First-principles data

compound	symmetry	system	functional	remark	result
Y-doped layered hexagonal Ga0.75Sc0.25N (12.5% of cation sites, layers held flat)	-	stress-free, Ga30Sc12Y6N48 SQS supercell, one configuration	r2SCAN meta-GGA	not checked against measurements	energy relative to the wurtzite phase 197.9 meV per formula unit
BaGe3	P63/mmc	r²SCAN geometry	r²SCAN + SOC + Boltzmann transport with a constant relaxation time	the same calculation in r2SCAN missed its lab check on Hall coefficients for a constant mean free path; so anisotropic that a polycrystal's value can lie far from the mean	ordinary weak-field Hall coefficient at 295 K (negative if electron-like) (field along a) -0.806 ×10⁻¹⁰ m³/C; ordinary weak-field Hall coefficient at 295 K (negative if electron-like) (field along c) -22.8 ×10⁻¹⁰ m³/C; ordinary weak-field Hall coefficient at 295 K (negative if electron-like) (averaged over directions) -8.15 ×10⁻¹⁰ m³/C
single gas-phase pair of neutral Ba and Re atoms	-	lowest state found, E(AB) − E(A) − E(B)	scalar-relativistic Hartree-Fock	not checked against measurements; lacks spin-orbit coupling, which matters here	interaction energy (1.2 Å apart) 141.1 eV; interaction energy (1.3 Å apart) 93.34 eV; interaction energy (1.4 Å apart) 61.76 eV; interaction energy (1.5 Å apart) 41.01 eV; interaction energy (1.6 Å apart) 27.50 eV; interaction energy (1.8 Å apart) 12.70 eV
HF-induced Ge-Ge bond breaking in GeH2(GeH3)-GeH3 (a germanium cluster model) in water	-	reactants plus 3 explicit H2O, etchant conc. 1 M, direct non-adduct route	B3LYP-D4/C-PCM	this method missed its lab check; ωB97M-V's barriers for Ge and SiGe are far above those from measured etch rates	Gibbs energy rise at 25 °C (between the two points that set ωB97M-V's barrier) 166.5 kJ/mol
polar orthorhombic ZrO2 whose cation sites are 3.12% La and 3.12% Gd, with 1.56% of the O sites vacant to compensate	-	zero external stress, one special quasi-random Zr30LaGdO63 cell, domain-wall-free switching with interchange of the spacer and polar layers	r²SCAN+rVV10	4f levels left out	volume per cation site (at the transition state) 34.49 Å³; computed band gap (at the transition state) 4.01 eV
In-Zn-O in the amorphous phase (In:Zn at. ratio 1:5)	-	Zn atom (neighbours O at 1.94, 1.94 and 1.95 Å; H at 1.64 Å; nearest metal Zn at 2.97 Å; 1.64 Å from the defect) at interstitial H (charge -1; as H on metal; nearest metals Zn at 1.6 Å, Zn at 1.7 Å, Zn at 2.4 Å, Zn at 2.6 Å and Zn at 3.1 Å)	HSE06 ΔSCF on r²SCAN geometries	not checked against measurements; a learned potential made the glass; usually not the lowest form at this charge; without the cell's charged background, about 0.2 eV higher per unit of positive charge	core-level Zn 2p binding-energy shift (relative to its element's mean in the defect-free film) 0.05 eV
the gas-phase reaction NbH3Cp2 → NbHCp2 + H2	-	-	PBE0-D3(BJ)	not checked against measurements	reaction enthalpy at 298 K 90.3 kJ/mol; reaction entropy at 298 K and 1 bar 143 J/(mol K)
H/Ge(001)-(2×1), H-covered everywhere but the reaction site	-	reaction Cl* + H* → HCl(g) (recombinative desorption; both atoms leave one Ge atom) with both atoms from the first of two neighbouring top atoms that aren't dimerised (GeH-Cl and SnH-H), surface supercell of 2.56 nm²	rev-vdW-DF2//r²SCAN+rVV10	r2SCAN+rVV10 missed its lab check on barriers	activation barrier 1.65 eV; reverse barrier (from the adsorbed products) 0.87 eV
monoclinic (P21/c) HfO2 with Y on 12.5% of the cation sites and compensating vacancies on 3.12% of the O sites, with the dopants clustered on neighbouring sites	-	variable-cell relaxation to zero stress, Hf28Y4O62 supercell	DFT (PBEsol)	-	mean static permittivity (at fixed strain) 17.7; lowest principal static permittivity (at fixed strain) 15.2; middle principal static permittivity (at fixed strain) 18.0; highest principal static permittivity (at fixed strain) 19.8
fluorinated β-Ga2O3(010), with 11.6 F per nm²	-	reaction Ga* + 3 F* + 3 CH4(g) → Ga vacancy + Ga(CH3)3(g) + 3 HF(g) at a top Ga atom (originally bonded to 3 F and 2 O), 1.37 nm² cell	HSE06-D3(BJ)//r²SCAN+rVV10	r2SCAN+rVV10 missed its lab check on which materials etch; the surface is metastable, as it has a lower form	overall reaction energy per atom removed 7.04 eV
cleavage of the NI2–I bond in gas-phase NI3	-	-	B2GP-PLYP-D3(BJ)//ωB97X-D3(BJ)	not checked against measurements	bond dissociation energy at 0 K 1.08 eV
dissociative electron attachment to gas-phase SiHFI yielding SiHI⁻ + F	-	-	PBE0-D3(BJ)//ωB97X-D3(BJ)	not checked against measurements	thermochemical threshold energy at 0 K 3.45 eV
reaction (CH3)2NNH2* → N(CH3)2* + NH2* on Ru(0001) precovered with 1.9 (EtCp) per nm²	-	A = 1.59 nm²	harmonic transition-state theory on rev-vdW-DF2	this method missed its lab check on clean surfaces' barriers; may be too fast, as any rise to the separated fragments isn't counted	log10 of the forward rate constant in s⁻¹ (200 °C) 11.1; log10 of the forward rate constant in s⁻¹ (300 °C) 11.4; log10 of the forward rate constant in s⁻¹ (400 °C) 11.7
amorphous phase of In-Ga-Zn-O with 1:1:4 cation stoichiometry	-	Ga atom (bonded to 4 O; 3.82 Å from the defect) at an O vacancy (charge 0; the missing O was bonded to 2 In and 2 Zn; nearest metals In at 1.8 Å, In at 2.2 Å, Zn at 2.4 Å, Zn at 3.0 Å and Zn at 3.4 Å)	r2SCAN meta-GGA	not checked against measurements; a learned potential made the glass; it may ionize in a larger cell; with the core hole its sign may differ	initial-state Ga 1s binding-energy shift (relative to its element's mean in the defect-free film) -0.22 eV; initial-state Ga 1s binding-energy shift (relative to the same atom without the defect) -0.02 eV
carbon substituted for silicon at the coherent interface between C54-phase TiSi2(001) and oxygen-terminated alpha-quartz SiO2(0001)	-	1 solute per 0.59 nm², 1:1 surface-cell coincidence, twist 0.1°, SiO2 strain -2.9% and -3.4%, axes set so that a < b < c	r2SCAN meta-GGA	this method missed its lab check; an idealized interface, with no sites tried inside the SiO2; the host has moments that may be an artifact; the conductor would break within itself first; the fracture surfaces are metastable; the bare oxygen-rich face may have a lower form	Rice-Wang change in the work of separation per solute atom (negative if embrittling) (solute on the TiSi2 fracture surface) -0.16 eV; change in the work of separation per area (solute on the TiSi2 fracture surface) -0.04 J/m²
w-GaN:Nd with Nd at 8.33% of cation sites	-	stress-free, Ga44Nd4N48 SQS supercell, one configuration	r²SCAN+rVV10	not checked against measurements	static permittivity perpendicular to c (at fixed strain) 10.58; static permittivity along c (at fixed strain) 11.91
amorphous phase of In-Ga-Zn-O with 1:3:2 cation stoichiometry	-	O atom (neighbours Ga at 1.75 Å (which has 3 O), Ga at 1.86 Å (4 O); 2.83 Å from the defect) at an O vacancy holding one H (charge +1; as H on metal; the missing O was bonded to 2 Ga and 1 Zn; nearest metals Ga at 1.9 Å, Zn at 1.9 Å, Ga at 2.4 Å, Ga at 3.7 Å and Zn at 3.9 Å)	r2SCAN meta-GGA	such values missed their lab check; a learned potential made the glass	quadrupole coupling C_Q of ¹⁷O -5.81 MHz; field-gradient asymmetry η 0.82
gas-phase ligand-exchange reaction GeH4 + AlCl3 → GeH3Cl + AlHCl2	-	-	CCSD(T)//ωB97X-D3(BJ)	not checked against measurements	reaction enthalpy at 298 K 83.6 kJ/mol
gas-phase reaction W(OH)6 → W(OH)5 + OH	-	-	ωB97M-V//PBE0-D3(BJ)	not checked against measurements	bond dissociation enthalpy at 298 K 309.0 kJ/mol; Gibbs energy of reaction at 298 K and 1 bar 258 kJ/mol; Gibbs energy of reaction at 500 K and 1 bar 224 kJ/mol; Gibbs energy of reaction at 700 K and 1 bar 191 kJ/mol
aqueous [HfCl4(H2O)2]	-	octahedral, singlet	B3LYP-D4/C-PCM with no outer waters	-	O-H bond length of the most positive H 0.972 Å; zero-point energy 137.0 kJ/mol; coordination number of Hf 6
amorphous In-Ga-Zn oxide (In:Ga:Zn = 2:1:2)	-	Zn atom (with a share of the trapped electrons; neighbours O at 1.95, 2.00 and 2.09 Å; nearest metal Zn at 2.50 Å; 1.59 Å from the defect) at an O vacancy (charge 0; the missing O was bonded to 1 In, 1 Ga and 2 Zn; nearest metals Zn at 1.6 Å, Ga at 1.8 Å, Zn at 1.8 Å, In at 2.9 Å and Zn at 3.4 Å)	HSE06 on r²SCAN geometries	such values missed their lab check; a learned potential made the glass	quadrupole coupling C_Q of ⁶⁷Zn 15.2 MHz; field-gradient asymmetry η 0.51
interstitial C at the Σ5 (310)[001] symmetric tilt grain boundary in CsCl-type RhAl	-	most stable interstitial site, one solute atom per 0.84 nm²	r2SCAN meta-GGA	not checked against measurements	segregation energy from an interstitial site in bulk RhAl (negative if bound) -2.97 eV
InF3(01-12)	-	reaction In* + F* + SiBr4(g) → InBr* + SiFBr3(g) at a top In atom (originally bonded to 6 F), cell area 1.17 nm²	rev-vdW-DF2//r²SCAN+rVV10	not checked against measurements	reaction energy of the ligand's uptake -1.02 eV
cubic Y2O3	Ia-3	Pt on Y's site, on the 24d site with 6 O neighbours at a mean 2.28 Å	G₀W₀@r²SCAN + r²SCAN relaxation energies	spin-orbit coupling matters here, and is left out; less sure for a partly filled d or f shell; the host's gap may be too narrow; not converged with the cell's size; not checked against measurements	transition level above valence band (+2/+1) 1.17 eV
chd adsorbed on Si-terminated Mo3Si(110)	-	chd: 1,3-cyclohexadiene	detailed balance with unit sticking on rev-vdW-DF2	this method missed its lab check on binding energies	log10 of the desorption rate constant in s⁻¹ (200 °C) 3.6; log10 of the desorption rate constant in s⁻¹ (300 °C) 6.2; log10 of the desorption rate constant in s⁻¹ (400 °C) 8.0
single gas-phase pair of neutral Mg and Ir atoms	-	lowest-lying state found, classical elastic scattering, repulsive part of the interaction, vs. relative kinetic energy	scalar-relativistic Hartree-Fock	not checked against measurements	momentum-transfer cross section (at 100 eV) 3.81 Å²; momentum-transfer cross section (at 300 eV) 2.32 Å²; momentum-transfer cross section (at 1000 eV) 1.19 Å²; momentum-transfer cross section (at 3000 eV) 0.600 Å²
Cu substituting for Ni at the Σ5 (310)[001] symmetric tilt grain boundary in NiAl with the CsCl structure	-	segregation site: most open Ni, boundary area per solute atom = 0.78 nm²	r2SCAN meta-GGA	not checked against measurements	segregation energy from a substitutional site in bulk NiAl (negative if bound) -0.13 eV
the reaction ScCp2Cl(g) + 2 [AlI3]2(g) + 7 H2(g) → Al3Sc(s) + AlCl(g) + 2 CpH(g) + 12 HI(g)	-	-	ωB97M(2) with measured sublimation enthalpies and rev-vdW-DF2's formation energy of the solid	the same calculation in ωB97M-V missed its lab check	reaction enthalpy at 298 K 16.61 eV
reactant complex (RC) of the protolysis Al(CH3)2Cl(g) + CH3OH(g) → Al(CH3O)(CH3)Cl(g) + CH4(g)	-	singlet state	r²SCAN-D4//ωB97X-D3(BJ)	not checked against measurements	enthalpy at 298 K relative to the separated reactants -96.8 kJ/mol
initially bare Si(100), with buckled dimers (p(2×2)), then modified (added Cl: 8.5 per nm²)	-	recoil ejection of SiCl3 from the surface, kick along the outward normal to the group SiCl3 as a whole, which has 1 Si-Si bond to the surface and whose Si lies 1.35 Å below the highest atom, 1.18 nm² cell at 0 K	HSE06 on r²SCAN geometries	the same calculation in r2SCAN missed its lab check on differences between elements' cohesive energies	frozen-atom removal energy (to take neutral SiCl3 far away with every atom frozen) 2.52 eV
tetragonal (P42/nmc) HfO2 with Te on 12.5% of the cation sites	-	stress-free, one quasi-random Hf28Te4O64 cell	HSE06 on r²SCAN+rVV10 geometries	not checked against measurements; the tetragonal cell is distorted, and is tetragonal only on average	highest filled level relative to the polar Pca21 phase's (aligned at the anions) -0.43 eV; lowest empty level relative to the polar Pca21 phase's (aligned at the anions) -0.09 eV
the reaction CH3CH2CH2CH3* → CH3CH2CH2CH2* + H* on Si-terminated NbSi2(10-12)	-	-	RPBE//rev-vdW-DF2	the surface itself rearranges; the reactant is unbound in this method, so this means little	activation barrier from the adsorbed reactant 1.44 eV